Calculated properties

Compound & Symmetry & Case & Functional & Remark & Result \\
\hline
BN & F-43m & vacancy of B, net spin 2 μB at charge +1 and 3 μB at charge 0, in a metastable form at charge +1 & HSE06 + one-dimensional multiphonon theory & may be a broken-symmetry spin state; such values missed their lab check badly, and real capture can be far faster & direct MPE hole capture cross section at 300 K (initial charge 0) 2.4e-15 cm²; direct MPE hole capture cross section at 150 K (initial charge 0) 3.4e-15 cm²; direct MPE hole capture cross section at 450 K (initial charge 0) 1.9e-15 cm²; direct multiphonon hole capture coefficient at 300 K for the defect in charge state 0 2.7e-08 cm³/s; apparent activation energy E_σ for hole capture at charge 0, from the cross-section near 300 K -0.01 eV \\
conversion of SiF3(CH2SiH3) and S(O)2(OH)(OOH) to SiF3(OCH2SiH3) and H2SO4 in an aqueous medium & - & un-ionized molecules at 1 M in pure water, without explicit solvation & LC-ωPBE-D3(BJ)/SMD//B3LYP-D4 & checked against only a few measurements & ΔG of reaction (25 °C) -312.7 kJ/mol \\
Zr2Al2O7 (amorphous) & - & one Ne atom, at one cell's bottleneck, in a ring of 2 Al, 3 Zr and 5 O atoms, centred 1.5 Å from the nearest atom of the undisturbed glass, closest contact Ne to O 2.22 Å & rev-vdW-DF2 on r2SCAN+rVV10 geometries & not checked against measurements; a learned potential made the glass; bonds of the glass change & overall permeation barrier along the optimal minimum-energy path (MEP) through the glass, referenced to the isolated gas species 3.56 eV; overall diffusion barrier along the optimal minimum-energy path (MEP) through the glass, referenced to the lowest-energy site 2.41 eV \\
HfO2 (polar orthorhombic Pca2₁) doped with Mg on 6.25% of the cation sublattice and charge-balanced by vacancies on 3.12% of O sites & - & (111) thin film, in-plane biaxial strain -2%, one Hf30Mg2O62 quasirandom supercell, homogeneous ferroelectric switching along the Pbcm path in which O²⁻ penetrates the cation planes & r2SCAN+rVV10 & not checked against measurements & energy barrier to polarisation reversal, ΔE_b 154.1 meV per formula unit; energy of the polarization-reversed state with respect to the starting state, for a fixed dopant arrangement 10.3 meV per formula unit; P_s = ΔP/2 along the c axis 68.5 μC/cm²; spontaneous polarisation normal to the film surface, P_s,⊥ 40.9 μC/cm² \\
gas-phase dissociative electron attachment e⁻ + MnCp(CO)(OH2) → Mn(CO)(OH2)⁻ (as loosely held pieces) + Cp & - & - & PBE0-D3(BJ)//ωB97X-D3(BJ) & not checked against measurements; a ground state's spin is unsure & thermodynamic threshold energy at 0 K 2.65 eV \\
uncovered monoclinic ZrO2 (-111) & - & etch step *OH + *OH → *O + H2O(g) (H2O forming from OH and a neighbouring OH; once the site has reacted with 2 HCl), simulation cell with a 1.33 nm² cross-section parallel to the surface & r2SCAN+rVV10 & not checked against measurements; the initial surface may have a lower form & ΔE_rxn (to separated products) 2.86 eV; surface reaction energy before product desorption 0.83 eV \\
clean Mo(110) surface & - & band of the rock of CH2 bonded to two Mo and O (mixed with the twist of CH2 bonded to two Mo and O; one mode per cell) at the reacting site after the step OMe* → H2C=O* + H* (earlier: OMe is adsorbed alone), cell covering 1.1 square nanometres & rev-vdW-DF2 & not checked against measurements; the product may have lower forms & infrared band strength per cell for out-of-plane polarisation 0.0 km/mol \\
reaction Ni(CH3C(CH2)CH3)Cl* → NiCl* + CH3C(CH2)CH3* on Al-terminated NiAl(100) & - & - & RPBE//rev-vdW-DF2 & this method puts whole depositions too far uphill; a bond is so stretched that an adsorbate may be little more than its pieces & Δ_rE for separately adsorbed species -0.37 eV \\
Ge(111) with a monolayer of H (one on each outermost Ge atom) & - & etch step (*Ge)GeH(OH)2 + HF(g) → *GeH + GeHF(OH)2(g) (HF breaking the last Ge-Ge back bond), computational cell spanning 1.25 nm² in the surface plane & HSE06-D3(BJ)//r2SCAN+rVV10 & not checked against measurements & E_ads = E(surface + reactant) − E(surface) − E(reactant) -0.50 eV; reaction energy from separated reactants to separated products 0.12 eV; energy change on forming the adsorbed products from the separated reactants -0.15 eV; E_des of the gaseous product 0.27 eV \\
isolated Ti adatom on a freestanding 2H-phase WSe2 monolayer biaxially stretched by 2% & - & - & rev-vdW-DF2 & - & stable charge state at midgap Fermi level 0.00 e \\
dissociation of adsorbed Si2H6 into adsorbed SiH3SiH2 and H on O-precovered Ru(10-15) (8.9 O atoms per nm²) & - & 1.35 nm² of surface per periodic cell & rev-vdW-DF2 & this method missed its lab check on clean surfaces' barriers; the search may have missed a lower arrangement of the layer; the barrier may be too low, as DFT didn't follow the whole path & E_TS − E(gas-phase reactant) -1.09 eV \\
a-Si3N4 with NH2 and NH surface densities of 4.3 and 4.3 nm⁻² & - & band of the N-H stretch of weakly hydrogen-bonded NH bonded to Hf and two Si (one mode per cell) at the reacting site after the step N-H* + Hf(NMe2)4 → N-Hf(NMe2)3* + HNMe2, cell covering 1.2 square nanometres & rev-vdW-DF2 & not checked against measurements; one small patch, and a learned potential made the glass; the product may have lower forms & infrared band strength per cell for out-of-plane polarisation 1.2 km/mol \\
GaAlAs2 (P-4m2) with Be on 12.5% of the Ga sites (1.4×10²¹ cm⁻³) & - & ordered alloy, periodic array of neutral dopants, at the undoped r2SCAN lattice & r²SCAN & the same calculation in HSE06 missed its lab check & relative change in the optical effective mass due to spin-orbit coupling for the undoped host at the same hole density in the rigid-band approximation 19 % \\
α-cristobalite SiO2(101) with 4.9 NH2 per nm² & - & etch step (*O)2SiF2 + H2O(g) → (*O)SiF2(OH) + *OH (H2O breaking the Si-O back bond; once the site has reacted with 1 HF), 1.63 nm² cell & HSE06-D3(BJ)//r2SCAN+rVV10 with a ωB97M-V cluster correction & not checked against measurements; the surface is metastable, as it has a lower form & E_ads = E(surface + reactant) − E(surface) − E(reactant) -0.44 eV; ΔE_rxn from isolated reactants to product 0.11 eV \\
gaseous RhCl2(OH) & - & name: dichloro(hydroxo)rhodium & binary-encounter-Bethe (BEB) theory on G0W0 levels//ωB97X-D3(BJ) & not checked against measurements; a ground state's spin is unsure & electron collisional ionisation rate coefficient in a Maxwellian plasma with kT_e = 2 eV 3.4e-16 m³/s; electron collisional ionisation rate coefficient in a Maxwellian plasma with kT_e = 3 eV 2.9e-15 m³/s; electron collisional ionisation rate coefficient in a Maxwellian plasma with kT_e = 5 eV 2e-14 m³/s; electron collisional ionisation rate coefficient in a Maxwellian plasma with kT_e = 10 eV 1e-13 m³/s \\
orthorhombic (Pca2_1) Hf0.5Zr0.5O2(001) ferroelectric capacitor with Au(111) electrodes at zero bias & - & 8 cation planes in the ordered alloy film, lattice mismatch taken up by straining the fcc gold, sharp-interface monodomain model, polarization relative to the cubic fluorite parent & RPBE on r2SCAN+rVV10 geometries & the same calculation in HSE06 missed its lab check; an electrode reconstructed & hole barrier height for polarization directed toward the interface 1.47 eV \\